{"compound": "wurtzite GaN", "space_group": "P63mc", "system": "nearest-neighbor Ge_Ga–O_N pair, charge 0, atom: O with 3 Ga at 1.88 to 1.89 Å, part of the defect", "method": "r²SCAN", "ground-state Bader charge of O [e]": -1.32}
{"compound": "SnLuLi", "space_group": "P63mc", "system": "r²SCAN geometry", "method": "r2SCAN+SOC", "ballistic conductance per unit area across the (0001) plane [×10¹⁵ S/m²]": 0.122, "ballistic conductance per unit area across the (10-10) plane [×10¹⁵ S/m²]": 0.145, "ballistic conductance per unit area across the (11-20) plane [×10¹⁵ S/m²]": 0.147, "ballistic conductance per unit area across the (10-11) plane [×10¹⁵ S/m²]": 0.136}
{"compound": "gas-phase dissociative electron attachment e⁻ + SnMe3F → SnMe2F + CH3⁻", "method": "r2SCAN-D4//ωB97X-D3(BJ)", "remark": "not checked against measurements", "thermochemical threshold at 0 K [eV]": 2.80}
{"compound": "the gas-phase reaction CH3C(CH3)O → CH3CO + CH3", "method": "a collision-limit estimate on ωB97M-V//PBE0-D3(BJ) with Lindemann falloff", "remark": "not checked against measurements", "lg(k_upper / s⁻¹) at 300 °C, 100 Pa of N2": -13.4}
{"compound": "gas-phase reaction TaCl3 → TaCl2 + Cl", "method": "PBE0-D3(BJ)", "remark": "a ground state's spin is unsure", "molar reaction enthalpy at 298 K [kJ/mol]": 454.4, "ΔrS at 298 K, 1 bar [J/(mol K)]": 128}
{"compound": "missing O atom near the interface of amorphous SiO2 with amorphous InGaZnO4, atomistic model 2", "system": "0.5 Å into the amorphous SiO2 from interface 2, total charge +2, reaction: H in the O vacancy + H on a nearby anion → the vacancy + H2", "method": "r²SCAN", "remark": "one path at one site in one model; not checked against measurements", "ETS − EFS [eV]": 0.67}
{"compound": "hydroxylated m-ZrO2(-111) with 4.5 bridging OH/nm²", "system": "H2O adsorbed on a full inhibitor layer of bis(dimethylamino)dimethylsilane (bound by SiMe2(NMe2)2 + H* → SiC4H12N* + C2H7N; 2.3 per nm²), in-plane cell area 1.33 nm², pressure of the gas 10 Pa", "method": "transition-state theory on HSE06-D3(BJ)//r2SCAN+rVV10", "remark": "r2SCAN+rVV10 missed its lab check on layers' densities and losses", "log10 of the equilibrium site occupancy (fraction of sites) by the intact molecule at 250 °C, neglecting reactions": -3.7}
{"compound": "amorphous InGaZnO4 of low density (5.53 g/cm³)", "system": "O atom (bonded to 3 In and 1 Zn at 1.94 to 2.18 Å), defect-free, quenched sample 8", "method": "r²SCAN", "remark": "such values missed their lab check; a learned potential made the glass", "¹⁷O quadrupole coupling C_Q (eQV_zz/h) [MHz]": -2.39, "asymmetry parameter η of the electric field gradient tensor": 0.46}
{"compound": "V_O near the a-HfO2/a-In3GaZn2O8 interface", "system": "6.4 Å from interface 1 in a-In3GaZn2O8, coordinated by 1 Ga, 2 In and 1 Zn", "method": "TASK", "remark": "one site in one model; not converged with the cell's size; a lower structure may be missing; the same calculation in HSE06 missed its lab check", "U_eff (q = +1) [eV]": -1.71}
{"compound": "isolated neutral P–Os diatomic system", "system": "ΔE = E_pair − ΣE_atom, lowest electronic state identified", "method": "scalar-relativistic LDA", "remark": "not checked against measurements", "energy relative to the separated atoms at R = 0.6 Å [eV]": 871.9, "energy relative to the separated atoms at R = 0.7 Å [eV]": 512.9, "energy relative to the separated atoms at R = 0.8 Å [eV]": 312.2}
{"compound": "gaseous Fe(CO)4(CNMe)⁺", "system": "doublet, cation of: tetracarbonyl(methyl isocyanide)iron", "method": "ωB97X-D3(BJ)", "highest Hirshfeld spin population on one carbonyl ligand": 0.03, "Hirshfeld spin population on the methyl isocyanide ligand": 0.02}
{"compound": "gaseous RhMe", "system": "name: methylrhodium", "method": "PBE0-D3(BJ)//ωB97X-D3(BJ)", "remark": "the singlet is spin-contaminated, so the true gap may differ much; a ground state's spin is unsure", "ΔE(triplet → singlet) excluding zero-point energy [eV]": 0.22}